Computed values

When the band of the N-H stretch of hydrogen-bonded NH bonded to two Si (one mode per cell) at the reacting site after the step N-H* + HfI4 → N-HfI3* + HI on β-Si3N4(0001) with 6.0 NH2 and 6.0 NH per nm² (1.5 nm² cell) is calculated with rev-vdW-DF2 (remark: such values missed their lab check in r2SCAN+rVV10; the product may have lower forms), the harmonic frequency ω is 2959 cm^-1.
When the band of the bend of OH bonded to Si (mixed with the Si-O stretch of OH bonded to Si; motion of the slab's own bonds; the higher in wavenumber of 2 such; 2 modes per cell) at the reacting site before the step O-SiMe3* + SiCl4 → O-SiCl3* + SiMe3Cl (earlier: SiMe3(NMe2) binds at O-H and loses NMe2 as HNMe2) on Q³ α-cristobalite SiO$_2$(101) surface (4.9 SiOH nm⁻²) (1.6 nm² surface cell) is calculated with r²SCAN+rVV10 (remark: such values missed their lab check in r2SCAN+rVV10), the intensity-weighted average harmonic wavenumber is 976 cm^-1.
We ran rev-vdW-DF2 on the band of the up-and-down vibration of H bonded to three Ru (one mode per cell) at the reacting site after the step Me* → CH2* + H* (earlier: Me is adsorbed alone) on bare Ru(0001) (1.0 nm² cell) (remark: such values missed their lab check in r2SCAN+rVV10; the product may have lower forms) and found that its harmonic frequency ω is 1166 cm^-1.
We ran DFT (r2SCAN) on Sc on Hf's site next to Si on Hf's site in monoclinic HfO2 (P21/c) (charge -2, C1 symmetry, local vibrational mode: the 2nd highest of 2, mainly a stretch of O-Si) (remark: its lab check passed, but had no case like this; may lie within the host's longitudinal optical band) and found that its harmonic frequency ω is 839 cm^-1 and its ω$_{harm}$ (defect ²⁸Si → ³⁰Si) is 834 cm^-1.
When the band of the scissor of BH2 bonded to two Ge (one mode per cell) at the reacting site after the step B2H6(g) → BH3* + BH3(g) (at the two atoms of one dimer (bare Ge and bare Ge)) on otherwise H-covered Ge(001)-2×1 (2.6 nm² cell) is calculated with DFT-PBEsol (remark: the product may have lower forms), the harmonic frequency ω is 1000 cm^-1.
We ran rev-vdW-DF2 on the band of the scissor of SiH2 bonded to two O (one mode per cell) at the reacting site after the step O-H* + O-SiH2(NEt2)* → (O)2SiH2* + HNEt2 (earlier: SiH2(NEt2)2 binds at O-H and loses NEt2 as HNEt2) on amorphous InGaZnO4 with 6.9 OH per nm² (1.2 nm² cell) (remark: such values missed their lab check in r2SCAN+rVV10; one small patch, and a learned potential made the glass; the product may have lower forms) and found that its harmonic frequency ω is 961 cm^-1.
We ran rev-vdW-DF2 on the band of the Si-H stretch of SiH bonded to three Si (5 modes per cell) at the reacting site before the step Si-H* + Ir(acac)3 → Si-Ir(acac)2* + Hacac on Si(100)-(2×1), with one H on each dimer atom (1.2 nm² cell) and found that its intensity-weighted average harmonic wavenumber is 2082 cm^-1.
We ran r²SCAN+rVV10 on the band of the C-H stretch of CH bonded to two C and Mo (one mode per cell) at the reacting site before the step C5H5* + H* → CpH (earlier: CpH dissociates at a bond to H) on Mo(110) (clean) (1.1 nm² surface cell) (remark: such values missed their lab check in r2SCAN+rVV10) and found that its harmonic frequency ω is 3196 cm^-1, its anharmonic wavenumber ν̃_anh (Morse approximation) is 3067 cm^-1 and its harmonic wavenumber ν̃ of the deuterated analogue (D instead of H) is 2364 cm^-1.
We ran r²SCAN+rVV10 on a gain peak (mostly the C-H stretch of CH bonded to two C and Ru) in the infrared difference spectrum (after less before, reacting groups only, field normal to the surface, 20 cm-1 line width) of the step O-H* + Ru(EtCp)2 → O-Ru(EtCp)* + EtCpH on hydroxylated α-Al2O3(0001), with 15.3 bridging OH per nm² (1.4 nm² cell) (remark: such values missed their lab check in r2SCAN+rVV10; the product may have lower forms) and found that its harmonic frequency ω is 3205 cm^-1.